Task: estimate the r2SCAN result for Zr5GeSb2 (#140).
Answer: mean Bader charge (Zr) 1.01 e, mean Bader charge (Ge) -1.59 e and mean Bader charge (Sb) -1.72 e

Task: estimate the r²SCAN+rVV10 result for Sc6PtI10 (#2).
Answer: mean Bader charge (Pt) -3.01 e, mean Bader charge (Sc) 1.65 e and mean Bader charge (I) -0.69 e

Q: What does r²SCAN+rVV10 give for C10H18CdN4O8 (#12)?
A: The mean Bader charge (N) is -0.85 e, the mean Bader charge (H) is 0.37 e, the mean Bader charge (Cd) is 1.37 e, the mean Bader charge (C) is 0.54 e and the mean Bader charge (O) is -1.27 e.

Task: estimate the r2SCAN result for Al2Pd2MgLi (#164).
Answer: mean Bader charge (Li) 0.83 e, mean Bader charge (Mg) 1.57 e, mean Bader charge (Pd) -2.50 e and mean Bader charge (Al) 1.29 e

Q: What does r2SCAN give for Cu2BaP2 (#139)?
A: The mean Bader charge (Ba) is 1.25 e, the mean Bader charge (Cu) is 0.21 e and the mean Bader charge (P) is -0.84 e.

Q: What does r2SCAN give for Mo2Tl2O7 (#2)?
A: The mean Bader charge (Tl) is 0.86 e, the mean Bader charge (Mo) is 2.74 e and the mean Bader charge (O) is -1.03 e.

Q: What does r2SCAN give for Al7Cu16Zr6 (#225)?
A: The mean Bader charge (Zr) is 1.40 e, the mean Bader charge (Cu) is -1.12 e and the mean Bader charge (Al) is 1.36 e.

Task: estimate the r2SCAN result for MnRh5Pt2 (I4/mmm).
Answer: mean Bader charge (Mn) 0.92 e, mean Bader charge (Rh) -0.10 e and mean Bader charge (Pt) -0.21 e

Task: estimate the r²SCAN+U result for CuH2Se2O6 (#14).
Answer: mean Bader charge (Cu) 1.29 e, mean Bader charge (H) 0.65 e, mean Bader charge (Se) 2.10 e and mean Bader charge (O) -1.13 e

Q: What does r2SCAN give for TbAl3(BO3)4 (R32)?
A: The mean Bader charge (Tb) is 2.28 e, the mean Bader charge (Al) is 2.61 e, the mean Bader charge (B) is 2.43 e and the mean Bader charge (O) is -1.65 e.

Q: What does r2SCAN give for layered antiperovskite Li7O2Br3 (I4/mmm)?
A: The mean Bader charge (Li) is 0.90 e, the mean Bader charge (O) is -1.74 e and the mean Bader charge (Br) is -0.93 e.

Q: What does r²SCAN+rVV10 give for C6H14Cl2N2O2Pt (#7)?
A: The mean Bader charge (N) is -0.67 e, the mean Bader charge (H) is 0.13 e, the mean Bader charge (Pt) is 0.75 e, the mean Bader charge (C) is 0.21 e, the mean Bader charge (O) is -0.73 e and the mean Bader charge (Cl) is -0.52 e.

Task: estimate the r2SCAN result for Rh6Ti5Sc (#65).
Answer: mean Bader charge (Sc) 1.58 e, mean Bader charge (Ti) 1.42 e and mean Bader charge (Rh) -1.45 e

Q: What does r²SCAN+rVV10 give for C15H11NO2S (P-1)?
A: The mean Bader charge (C) is 0.16 e, the mean Bader charge (H) is 0.07 e, the mean Bader charge (O) is -1.20 e, the mean Bader charge (N) is -1.29 e and the mean Bader charge (S) is 0.51 e.

Task: estimate the r2SCAN result for Al2YLa2 (#71).
Answer: mean Bader charge (La) 0.86 e, mean Bader charge (Y) 1.21 e and mean Bader charge (Al) -1.46 e

Task: estimate the r2SCAN result for AlGa3Ir4Y2 (#115).
Answer: mean Bader charge (Y) 1.86 e, mean Bader charge (Ir) -1.72 e, mean Bader charge (Ga) 0.41 e and mean Bader charge (Al) 1.92 e

Q: What does r2SCAN give for InPd9V2 (#123)?
A: The mean Bader charge (V) is 1.29 e, the mean Bader charge (Pd) is -0.38 e and the mean Bader charge (In) is 0.82 e.

Task: estimate the r2SCAN result for PtRhSr2Ba6 (#225).
Answer: mean Bader charge (Ba) 0.86 e, mean Bader charge (Sr) -0.73 e, mean Bader charge (Rh) -1.92 e and mean Bader charge (Pt) -1.78 e

Task: estimate the r2SCAN result for Pd15Fe4Sb (#123).
Answer: mean Bader charge (Fe) 0.85 e, mean Bader charge (Pd) -0.27 e and mean Bader charge (Sb) 0.65 e

Task: estimate the r²SCAN+rVV10 result for SiTe (#5).
Answer: mean Bader charge (Si) 0.51 e and mean Bader charge (Te) -0.51 e

Task: estimate the r²SCAN+U result for perovskite MnVO3 (Pnma).
Answer: mean Bader charge (Mn) 1.57 e, mean Bader charge (V) 2.20 e and mean Bader charge (O) -1.26 e

Task: estimate the r2SCAN result for alpha-Ta2C (P-3m1).
Answer: mean Bader charge (Ta) 1.00 e and mean Bader charge (C) -2.01 e

Q: What does r²SCAN+U give for Li2CrTc3O8 (R3m)?
A: The mean Bader charge (Li) is 0.90 e, the mean Bader charge (Cr) is 1.85 e, the mean Bader charge (Tc) is 1.80 e and the mean Bader charge (O) is -1.13 e.

Q: What does r2SCAN give for TlSc3B4O12 (#155)?
A: The mean Bader charge (Tl) is 1.68 e, the mean Bader charge (Sc) is 2.18 e, the mean Bader charge (B) is 2.42 e and the mean Bader charge (O) is -1.49 e.

Task: estimate the r²SCAN+rVV10 result for Tl6Hg3Se2S (#12).
Answer: mean Bader charge (Hg) -0.08 e, mean Bader charge (Tl) 0.48 e, mean Bader charge (Se) -0.84 e and mean Bader charge (S) -0.94 e

Task: estimate the r2SCAN result for V2MoB6 (P6/mmm).
Answer: mean Bader charge (V) 1.31 e, mean Bader charge (Mo) 1.02 e and mean Bader charge (B) -0.60 e

Task: estimate the r2SCAN result for Au2Na2P2S6 (#5).
Answer: mean Bader charge (Na) 0.89 e, mean Bader charge (Au) 0.11 e, mean Bader charge (P) 1.24 e and mean Bader charge (S) -0.75 e

Q: What does r2SCAN give for Nb6FeSn (Pm-3)?
A: The mean Bader charge (Nb) is 0.29 e, the mean Bader charge (Fe) is -0.67 e and the mean Bader charge (Sn) is -1.06 e.

Q: What does r2SCAN give for Zn3Rb2S4 (#72)?
A: The mean Bader charge (Rb) is 0.83 e, the mean Bader charge (Zn) is 0.92 e and the mean Bader charge (S) is -1.11 e.

Task: estimate the r2SCAN result for PtNi4Mn (#216).
Answer: mean Bader charge (Mn) 0.94 e, mean Bader charge (Ni) -0.05 e and mean Bader charge (Pt) -0.74 e

Q: What does r2SCAN give for Pd8Cr2Si (#71)?
A: The mean Bader charge (Cr) is 0.98 e, the mean Bader charge (Pd) is -0.41 e and the mean Bader charge (Si) is 1.28 e.

Task: estimate the r2SCAN result for TaZrSr2O6 (#12).
Answer: mean Bader charge (Sr) 1.62 e, mean Bader charge (Zr) 2.47 e, mean Bader charge (Ta) 2.76 e and mean Bader charge (O) -1.41 e